At the DFT (r2SCAN) level, a Zn atom (bonded to 4 O; 2.66 Å from the defect) at interstitial H (charge +1; as a hydroxyl; nearest metals Zn at 2.3 Å, Zn at 2.3 Å, Zn at 2.5 Å, Zn at 2.5 Å and In at 2.6 Å) in In-Zn-O in the amorphous phase (In:Zn at. ratio 1:3) (remark: not checked against measurements; a learned potential made the glass; without the cell's charged background, about 0.2 eV higher per unit of positive charge; with the core hole its sign may differ) shows an initial-state Zn 1s core-level binding energy shift relative to the Zn average in the defect-free film of -0.22 eV and an initial-state Zn 1s core-level binding energy shift relative to the same atom in the defect-free structure of 0.13 eV.

According to DFT (r2SCAN), a Zn atom (bonded to 4 O; 3.53 Å from the defect) at an O vacancy holding one H (charge +1; as H on metal; the missing O was bonded to 1 Ga and 2 Zn; nearest metals Ga at 1.8 Å, Zn at 2.0 Å, Zn at 2.5 Å, Zn at 3.5 Å and Zn at 3.7 Å) in amorphous In-Ga-Zn oxide (In:Ga:Zn = 1:1:2) (remark: not checked against measurements; a learned potential made the glass; without the cell's charged background, about 0.2 eV higher per unit of positive charge; with the core hole its sign may differ) has an initial-state Zn 1s core-level binding energy shift relative to the Zn average in the defect-free film of 0.03 eV and an initial-state Zn 1s core-level binding energy shift relative to the same atom in the defect-free structure of 0.13 eV.

According to DFT (r2SCAN), a Zn atom (bonded to 4 O; 3.69 Å from the defect) at an O vacancy holding one H (charge +1; as H on metal; the missing O was bonded to 3 In and 1 Zn; nearest metals In at 2.1 Å, In at 2.1 Å, In at 2.5 Å, Zn at 2.7 Å and Ga at 3.1 Å) in amorphous InGaZnO4 (cooled at 3 K/ps) (remark: not checked against measurements; a learned potential made the glass; without the cell's charged background, about 0.2 eV higher per unit of positive charge; with the core hole its sign may differ) has an initial-state Zn 1s core-level binding energy shift relative to the Zn average in the defect-free film of 0.28 eV and an initial-state Zn 1s core-level binding energy shift relative to the same atom in the defect-free structure of 0.09 eV.

According to DFT (r2SCAN), a Zn atom (bonded to 4 O; 2.89 Å from the defect) at interstitial H (charge -1; as a hydroxyl; nearest metals Zn at 2.4 Å, Zn at 2.5 Å, In at 2.7 Å, Zn at 2.9 Å and Zn at 3.3 Å) in amorphous In-Ga-Zn oxide (In:Ga:Zn = 5:1:6) (remark: not checked against measurements; a learned potential made the glass; it may ionize in a larger cell; metals trap two of the electrons, and in HSE06 such forms are almost never as stable as charge +1; without the cell's charged background, about 0.2 eV higher per unit of positive charge; with the core hole its sign may differ) has an initial-state Zn 1s core-level binding energy shift relative to the Zn average in the defect-free film of -0.68 eV and an initial-state Zn 1s core-level binding energy shift relative to the same atom in the defect-free structure of -0.14 eV.

At the DFT (r2SCAN) level, a Zn atom (bonded to 4 O; 3.06 Å from the defect) at an O vacancy (charge +2; the missing O was bonded to 3 In; nearest metals In at 2.3 Å, In at 2.4 Å, In at 2.7 Å, Ga at 3.0 Å and Zn at 3.1 Å) in amorphous In-Ga-Zn oxide (In:Ga:Zn = 4:2:3) (remark: not checked against measurements; a learned potential made the glass; includes a lasting rearrangement of the glass; without the cell's charged background, about 0.2 eV higher per unit of positive charge; with the core hole its sign may differ) shows an initial-state Zn 1s core-level binding energy shift relative to the Zn average in the defect-free film of -0.20 eV and an initial-state Zn 1s core-level binding energy shift relative to the same atom in the defect-free structure of 0.00 eV.

At the DFT (r2SCAN) level, a Zn atom (bonded to 4 O; 3.49 Å from the defect) at an O vacancy (charge +2; the missing O was bonded to 3 In; nearest metals In at 2.1 Å, In at 2.2 Å, In at 2.3 Å, In at 3.2 Å and In at 3.3 Å) in non-crystalline In–Ga–Zn oxide with [In]:[Ga]:[Zn] = 3:1:1 (remark: not checked against measurements; a learned potential made the glass; without the cell's charged background, about 0.2 eV higher per unit of positive charge; with the core hole its sign may differ) shows an initial-state Zn 1s core-level binding energy shift relative to the Zn average in the defect-free film of 0.12 eV and an initial-state Zn 1s core-level binding energy shift relative to the same atom in the defect-free structure of 0.07 eV.

At the DFT (r2SCAN) level, a Zn atom (bonded to 4 O; 3.62 Å from the defect) at interstitial H (charge -1; as a hydroxyl; nearest metals Ga at 2.5 Å, Ga at 2.6 Å, Ga at 2.6 Å, In at 2.7 Å and Ga at 3.4 Å) in amorphous In-Ga-Zn oxide (In:Ga:Zn = 1:2:1) (remark: not checked against measurements; a learned potential made the glass; metals trap two of the electrons, and in HSE06 such forms are almost never as stable as charge +1; includes a lasting rearrangement of the glass; without the cell's charged background, about 0.2 eV higher per unit of positive charge; with the core hole its sign may differ) shows an initial-state Zn 1s core-level binding energy shift relative to the Zn average in the defect-free film of 0.50 eV and an initial-state Zn 1s core-level binding energy shift relative to the same atom in the defect-free structure of 0.25 eV.

According to DFT (r2SCAN), a Zn atom (bonded to 4 O; 3.75 Å from the defect) at an O vacancy holding one H (charge +1; as H on metal; the missing O was bonded to 2 In and 1 Zn; nearest metals In at 2.1 Å, In at 2.1 Å, Zn at 2.2 Å, In at 3.2 Å and Zn at 3.2 Å) in non-crystalline In–Ga–Zn oxide with [In]:[Ga]:[Zn] = 5:1:3 (remark: not checked against measurements; a learned potential made the glass; without the cell's charged background, about 0.2 eV higher per unit of positive charge; with the core hole its sign may differ) has an initial-state Zn 1s core-level binding energy shift relative to the Zn average in the defect-free film of -0.30 eV and an initial-state Zn 1s core-level binding energy shift relative to the same atom in the defect-free structure of 0.03 eV.

According to DFT (r2SCAN), a Zn atom (bonded to 4 O; 2.73 Å from the defect) at interstitial H (charge +1; as a hydroxyl; nearest metals In at 2.5 Å, Zn at 2.7 Å, In at 2.8 Å, Ga at 2.9 Å and In at 3.1 Å) in non-crystalline In–Ga–Zn oxide with [In]:[Ga]:[Zn] = 2:1:2 (remark: not checked against measurements; a learned potential made the glass; without the cell's charged background, about 0.2 eV higher per unit of positive charge; with the core hole its sign may differ) has an initial-state Zn 1s core-level binding energy shift relative to the Zn average in the defect-free film of -0.04 eV and an initial-state Zn 1s core-level binding energy shift relative to the same atom in the defect-free structure of 0.11 eV.

At the DFT (r2SCAN) level, a Zn atom (bonded to 4 O; 3.53 Å from the defect) at an O vacancy (charge 0; the missing O was bonded to 2 Ga and 1 Zn; nearest metals Ga at 1.4 Å, Zn at 1.8 Å, Ga at 2.1 Å, Ga at 3.3 Å and Zn at 3.3 Å) in Ga-Zn-O in the amorphous phase (Ga:Zn at. ratio 1:1) (remark: not checked against measurements; a learned potential made the glass; with the core hole its sign may differ) shows an initial-state Zn 1s core-level binding energy shift relative to the Zn average in the defect-free film of -0.16 eV and an initial-state Zn 1s core-level binding energy shift relative to the same atom in the defect-free structure of 0.03 eV.

According to DFT (r2SCAN), a Zn atom (bonded to 4 O; 2.62 Å from the defect) at interstitial H (charge -1; as a hydroxyl; nearest metals Zn at 2.4 Å, Zn at 2.5 Å, Zn at 2.5 Å, Zn at 2.6 Å and Zn at 2.7 Å) in In-Zn-O in the amorphous phase (In:Zn at. ratio 1:5) (remark: not checked against measurements; a learned potential made the glass; metals trap two of the electrons, and in HSE06 such forms are almost never as stable as charge +1; includes a lasting rearrangement of the glass; without the cell's charged background, about 0.2 eV higher per unit of positive charge; with the core hole its sign may differ) has an initial-state Zn 1s core-level binding energy shift relative to the Zn average in the defect-free film of 0.05 eV and an initial-state Zn 1s core-level binding energy shift relative to the same atom in the defect-free structure of 0.19 eV.

At the DFT (r2SCAN) level, a Zn atom (neighbours O at 1.85, 1.89 and 1.96 Å; nearest metal Zn at 2.98 Å; 2.19 Å from the defect) at an O vacancy (charge +2; the missing O was bonded to 1 In and 2 Zn; nearest metals Zn at 2.2 Å, In at 2.6 Å, Zn at 2.9 Å, Zn at 3.2 Å and In at 3.2 Å) in non-crystalline In–Ga–Zn oxide with [In]:[Ga]:[Zn] = 3:1:2 (remark: not checked against measurements; a learned potential made the glass; without the cell's charged background, about 0.2 eV higher per unit of positive charge; with the core hole its sign may differ) shows an initial-state Zn 1s core-level binding energy shift relative to the Zn average in the defect-free film of 0.94 eV and an initial-state Zn 1s core-level binding energy shift relative to the same atom in the defect-free structure of 1.41 eV.

According to DFT (r2SCAN), a Zn atom (bonded to 4 O; 2.63 Å from the defect) at interstitial H (charge -1; as H on metal; nearest metals Zn at 1.7 Å, Zn at 1.8 Å, Zn at 2.4 Å, Zn at 2.6 Å and Zn at 2.6 Å) in non-crystalline In–Ga–Zn oxide with [In]:[Ga]:[Zn] = 1:1:4 (remark: not checked against measurements; a learned potential made the glass; usually not the lowest form at this charge; without the cell's charged background, about 0.2 eV higher per unit of positive charge; with the core hole its sign may differ) has an initial-state Zn 1s core-level binding energy shift relative to the Zn average in the defect-free film of -0.21 eV and an initial-state Zn 1s core-level binding energy shift relative to the same atom in the defect-free structure of -0.06 eV.

According to DFT (r2SCAN), a Zn atom (bonded to 3 O; to 4 O without the defect; 2.32 Å from the defect) at an O vacancy (charge +2; the missing O was bonded to 4 Zn; nearest metals Zn at 2.1 Å, Zn at 2.3 Å, Zn at 2.3 Å, Zn at 2.4 Å and Zn at 2.9 Å) in Ga-Zn-O in the amorphous phase (Ga:Zn at. ratio 1:5) (remark: not checked against measurements; a learned potential made the glass; without the cell's charged background, about 0.2 eV higher per unit of positive charge; with the core hole its sign may differ) has an initial-state Zn 1s core-level binding energy shift relative to the Zn average in the defect-free film of 1.17 eV and an initial-state Zn 1s core-level binding energy shift relative to the same atom in the defect-free structure of 1.05 eV.

At the DFT (r2SCAN) level, a Zn atom (neighbours O at 1.99, 2.02, 2.06, 2.08 and 2.09 Å; nearest metal In at 2.92 Å) in non-crystalline In–Ga–Zn oxide with [In]:[Ga]:[Zn] = 10:1:1 (no defects, quench #4) (remark: not checked against measurements; a learned potential made the glass) shows an initial-state Zn 1s core-level binding energy shift relative to the Zn average in the defect-free film of -0.20 eV.

At the DFT (r2SCAN) level, a Zn atom (bonded to 4 O; 3.88 Å from the defect) at an O vacancy holding one H (charge -1; as H on metal; the missing O was bonded to 1 Ga and 3 Zn; nearest metals Zn at 1.4 Å, Zn at 1.4 Å, Zn at 1.6 Å, Zn at 3.4 Å and Zn at 3.4 Å) in non-crystalline In–Ga–Zn oxide with [In]:[Ga]:[Zn] = 1:3:6 (remark: not checked against measurements; a learned potential made the glass; metals trap two of the electrons, and in HSE06 such forms are almost never as stable as charge +1; without the cell's charged background, about 0.2 eV higher per unit of positive charge; with the core hole its sign may differ) shows an initial-state Zn 1s core-level binding energy shift relative to the Zn average in the defect-free film of -0.25 eV and an initial-state Zn 1s core-level binding energy shift relative to the same atom in the defect-free structure of -0.13 eV.